Computed values

Calculations on amorphous germanium-arsenic-sulfur (44 at.% Ge, 25 at.% As and 31 at.% S) with r2SCAN with HSE06's shift (remark: a learned potential made the glass; this method failed a lab check: Tauc gap, between like materials) yield a computed optical gap E$_{opt}$ from Tauc extrapolation of 0.606 eV.